Computed values

[HSEsol] NaLi₃Cl₄ [Cmmm]: magnetic moment per atom = 0.0 μB/atom
[r²SCAN+rVV10] lithium yttrium iodide [R3̄]: magnetic moment per atom = 0.0 μB/atom
[r2SCAN] CoRuP [F4̄3m]: magnetic moment per atom = 0.0 μB/atom
[r2SCAN] V₆PdPt [Pm3̄]: magnetic moment per atom = 0.0 μB/atom